DFT results

* EuO₆Ra₂Sb (space group Fm-3m, cubic): r2SCAN principal EFG component Vzz at the Ra site -0.32 ×10²¹ V/m², EFG asymmetry parameter η at the Ra site 0.00, principal EFG component Vzz at the Sb site -0.051 ×10²¹ V/m², EFG asymmetry parameter η at the Sb site 0.00, abs(CQ) for Sb 0.665 MHz, highest-frequency Sb NQR line 0.200 MHz
* Ga7AlAs8 (space group F-43m): r2SCAN principal EFG component Vzz at the Al site 0.00 ×10²¹ V/m²
* Co₉HfNb₂ (space group R-3m, rhombohedral): r2SCAN principal EFG component Vzz at the Hf site 18.7 ×10²¹ V/m², EFG asymmetry parameter η at the Hf site 0.00, abs(CQ) for Hf 1527 MHz, highest-frequency Hf NQR line 327 MHz, principal EFG component Vzz at the Nb site 5.46 ×10²¹ V/m², EFG asymmetry parameter η at the Nb site 0.00
* AlMg₁₄Sn (space group Amm2, orthorhombic): r2SCAN principal EFG component Vzz at the Al site 1.43 ×10²¹ V/m², EFG asymmetry parameter η at the Al site 0.10, abs(CQ) for Al 5.07 MHz, highest-frequency Al NQR line 1.52 MHz, principal EFG component Vzz at the Sn site 2.66 ×10²¹ V/m², EFG asymmetry parameter η at the Sn site 0.93
* CaGa₂Ru (space group Pnma, orthorhombic): r2SCAN principal EFG component Vzz at the Ca site -2.14 ×10²¹ V/m², EFG asymmetry parameter η at the Ca site 0.69, abs(CQ) for Ca 2.11 MHz, highest-frequency Ca NQR line 0.428 MHz, principal EFG component Vzz at the Ru site 6.51 ×10²¹ V/m², EFG asymmetry parameter η at the Ru site 0.82
* Ga₃Sc₃Zn₂ (space group Cmcm, orthorhombic): r2SCAN principal EFG component Vzz at the Zn site 3.10 ×10²¹ V/m², EFG asymmetry parameter η at the Zn site 0.32, abs(CQ) for Zn 9.15 MHz, highest-frequency Zn NQR line 2.69 MHz
* MgSn₂Te₃ (space group Fddd, orthorhombic): r²SCAN+rVV10 principal EFG component Vzz at the Mg site 0.164 ×10²¹ V/m², EFG asymmetry parameter η at the Mg site 0.39, abs(CQ) for Mg 0.790 MHz, highest-frequency Mg NQR line 0.230 MHz
* CrO₆PbSe (space group C2, monoclinic): r2SCAN principal EFG component Vzz at the Pb site -14.4 ×10²¹ V/m², EFG asymmetry parameter η at the Pb site 0.19, principal EFG component Vzz at the Cr site -6.54 ×10²¹ V/m², EFG asymmetry parameter η at the Cr site 0.09, abs(CQ) for Cr 23.7 MHz, highest-frequency Cr NQR line 11.9 MHz
* Al₂GaHf₃NiRu₂ (space group Amm2, orthorhombic): r2SCAN principal EFG component Vzz at the Al site 1.01 ×10²¹ V/m², EFG asymmetry parameter η at the Al site 0.04, abs(CQ) for Al 3.59 MHz, highest-frequency Al NQR line 1.08 MHz
* F₅MgNi (space group P2₁/c, monoclinic): r²SCAN+U principal EFG component Vzz at the Mg site 1.18 ×10²¹ V/m², EFG asymmetry parameter η at the Mg site 0.41, abs(CQ) for Mg 5.70 MHz, highest-frequency Mg NQR line 1.66 MHz, principal EFG component Vzz at the Ni site -10.6 ×10²¹ V/m², EFG asymmetry parameter η at the Ni site 0.14
* AsP (space group P21/m): r²SCAN+rVV10 principal EFG component Vzz at the As site -9.45 ×10²¹ V/m², EFG asymmetry parameter η at the As site 0.40, abs(CQ) for As 71.1 MHz, highest-frequency As NQR line 36.5 MHz, principal EFG component Vzz at the P site -6.92 ×10²¹ V/m², EFG asymmetry parameter η at the P site 0.18
* Ba₂Na₃PaS₆ (space group C2/m, monoclinic): r²SCAN+rVV10 principal EFG component Vzz at the Ba site 6.86 ×10²¹ V/m², EFG asymmetry parameter η at the Ba site 0.42, abs(CQ) for Ba 39.2 MHz, highest-frequency Ba NQR line 20.2 MHz, principal EFG component Vzz at the Pa site -5.30 ×10²¹ V/m², EFG asymmetry parameter η at the Pa site 0.03
* BeNa₂Te₂ (space group Ibam, orthorhombic): r²SCAN+rVV10 principal EFG component Vzz at the Na site 0.41 ×10²¹ V/m², EFG asymmetry parameter η at the Na site 0.98, abs(CQ) for Na 1.03 MHz, highest-frequency Na NQR line 0.589 MHz, principal EFG component Vzz at the Be site 0.045 ×10²¹ V/m², EFG asymmetry parameter η at the Be site 0.73
* Mn2O3Br (space group Pnma): r²SCAN+U principal EFG component Vzz at the Br site 21.6 ×10²¹ V/m², EFG asymmetry parameter η at the Br site 0.04, abs(CQ) for Br 161 MHz, highest-frequency Br NQR line 80.7 MHz
* cubic K2TeBr6 (space group Fm-3m): r²SCAN+rVV10 principal EFG component Vzz at the K site 0.00 ×10²¹ V/m², principal EFG component Vzz at the Te site 0.00 ×10²¹ V/m², principal EFG component Vzz at the Br site 35.3 ×10²¹ V/m², EFG asymmetry parameter η at the Br site 0.00, abs(CQ) for Br 263 MHz, highest-frequency Br NQR line 132 MHz
* Y2SnSb (space group Cmcm): r²SCAN+rVV10 principal EFG component Vzz at the Sn site -16.0 ×10²¹ V/m², EFG asymmetry parameter η at the Sn site 0.52, principal EFG component Vzz at the Sb site -4.08 ×10²¹ V/m², EFG asymmetry parameter η at the Sb site 0.01, abs(CQ) for Sb 53.6 MHz, highest-frequency Sb NQR line 16.1 MHz
* La₅SeSn₃ (space group P6₃/mcm, hexagonal): r2SCAN principal EFG component Vzz at the Sn site 10.3 ×10²¹ V/m², EFG asymmetry parameter η at the Sn site 0.05, principal EFG component Vzz at the Se site -2.48 ×10²¹ V/m², EFG asymmetry parameter η at the Se site 0.00
* MoO₆Sr₂Ti (space group C2/m, monoclinic): r²SCAN+U principal EFG component Vzz at the Sr site -3.54 ×10²¹ V/m², EFG asymmetry parameter η at the Sr site 0.42, abs(CQ) for Sr 26.1 MHz, highest-frequency Sr NQR line 4.29 MHz, principal EFG component Vzz at the Ti site -2.10 ×10²¹ V/m², EFG asymmetry parameter η at the Ti site 0.18
* BaYAuSe3 (space group Pnma): r²SCAN+rVV10 principal EFG component Vzz at the Ba site 4.76 ×10²¹ V/m², EFG asymmetry parameter η at the Ba site 0.19, abs(CQ) for Ba 27.2 MHz, highest-frequency Ba NQR line 13.7 MHz, principal EFG component Vzz at the Y site -2.85 ×10²¹ V/m², EFG asymmetry parameter η at the Y site 0.69
* K₃NpS₈Tm₃ (space group R-3m, rhombohedral): r²SCAN+rVV10 principal EFG component Vzz at the K site -1.88 ×10²¹ V/m², EFG asymmetry parameter η at the K site 0.45, abs(CQ) for K 2.74 MHz, highest-frequency K NQR line 1.41 MHz
* InPd₂Ti₂ (space group P4₂/mnm, tetragonal): r2SCAN principal EFG component Vzz at the Pd site -4.06 ×10²¹ V/m², EFG asymmetry parameter η at the Pd site 0.87, abs(CQ) for Pd 64.8 MHz, highest-frequency Pd NQR line 17.5 MHz, principal EFG component Vzz at the In site 10.5 ×10²¹ V/m², EFG asymmetry parameter η at the In site 0.00
* Hf₂NbSn (space group P4/mmm, tetragonal): r2SCAN principal EFG component Vzz at the Hf site -21.2 ×10²¹ V/m², EFG asymmetry parameter η at the Hf site 0.12, abs(CQ) for Hf 1729 MHz, highest-frequency Hf NQR line 370 MHz, principal EFG component Vzz at the Nb site -4.92 ×10²¹ V/m², EFG asymmetry parameter η at the Nb site 0.00
* Ag₂BiCuF₈ (space group P-1, triclinic): r²SCAN+U principal EFG component Vzz at the Cu site -15.8 ×10²¹ V/m², EFG asymmetry parameter η at the Cu site 0.09, abs(CQ) for Cu 84.1 MHz, highest-frequency Cu NQR line 42.1 MHz
* BaBr₆K₂Mn (space group P2₁/c, monoclinic): r²SCAN+U+rVV10 principal EFG component Vzz at the K site -1.08 ×10²¹ V/m², EFG asymmetry parameter η at the K site 0.58, abs(CQ) for K 1.57 MHz, highest-frequency K NQR line 0.829 MHz, principal EFG component Vzz at the Ba site 1.23 ×10²¹ V/m², EFG asymmetry parameter η at the Ba site 0.96
* BiFeO₄ (space group Cmmm, orthorhombic): r²SCAN+U principal EFG component Vzz at the Bi site 22.8 ×10²¹ V/m², EFG asymmetry parameter η at the Bi site 0.81, abs(CQ) for Bi 232 MHz, highest-frequency Bi NQR line 36.6 MHz, principal EFG component Vzz at the Fe site 3.26 ×10²¹ V/m², EFG asymmetry parameter η at the Fe site 0.84
* La₃Pd₂Sb₄ (space group C2/m, monoclinic): r²SCAN+rVV10 principal EFG component Vzz at the Pd site 3.03 ×10²¹ V/m², EFG asymmetry parameter η at the Pd site 0.12, abs(CQ) for Pd 48.3 MHz, highest-frequency Pd NQR line 14.5 MHz
* Br₂PtSe (space group P-1, triclinic): r²SCAN+rVV10 principal EFG component Vzz at the Se site 41.7 ×10²¹ V/m², EFG asymmetry parameter η at the Se site 0.25
* BaCuGeSi₂Sr (space group Fmmm, orthorhombic): r2SCAN principal EFG component Vzz at the Ba site -4.63 ×10²¹ V/m², EFG asymmetry parameter η at the Ba site 0.85, abs(CQ) for Ba 26.4 MHz, highest-frequency Ba NQR line 14.7 MHz, principal EFG component Vzz at the Sr site -1.88 ×10²¹ V/m², EFG asymmetry parameter η at the Sr site 0.47
* AuIn₂Pt (space group P-3m1, trigonal): r2SCAN principal EFG component Vzz at the In site 10.3 ×10²¹ V/m², EFG asymmetry parameter η at the In site 0.00, abs(CQ) for In 192 MHz, highest-frequency In NQR line 32.0 MHz
* AmGeRbS₄ (space group P2₁, monoclinic): r²SCAN+rVV10 principal EFG component Vzz at the Rb site 2.60 ×10²¹ V/m², EFG asymmetry parameter η at the Rb site 0.38, abs(CQ) for Rb 8.39 MHz, highest-frequency Rb NQR line 4.29 MHz, principal EFG component Vzz at the Ge site -2.58 ×10²¹ V/m², EFG asymmetry parameter η at the Ge site 0.64
* NaLaPd2In4 (space group Amm2): r2SCAN principal EFG component Vzz at the Na site 0.80 ×10²¹ V/m², EFG asymmetry parameter η at the Na site 0.87, abs(CQ) for Na 2.02 MHz, highest-frequency Na NQR line 1.13 MHz, principal EFG component Vzz at the La site 7.47 ×10²¹ V/m², EFG asymmetry parameter η at the La site 0.38
* Al₃CuSe₅ (space group P1, triclinic): r2SCAN principal EFG component Vzz at the Cu site 2.43 ×10²¹ V/m², EFG asymmetry parameter η at the Cu site 0.53, abs(CQ) for Cu 12.9 MHz, highest-frequency Cu NQR line 6.77 MHz